Calculated properties

Formula  Space group  Theory  Worst-axis ρ_0λ [×10⁻¹⁶ Ω m²]
Sn2Ni9Sb  P4/mmm, tetragonal  DFT-r2SCAN  33.0